DFT-HSE06 gives Mg6Zn2S3O2SeTe2 in Pmm2 (remark: doubtful: it includes the strain energy of another functional's geometry) an energy of mixing from Zn8S3O2SeTe2 and Mg8S3O2SeTe2 in the Pmm2 structure of 47.18 meV/atom.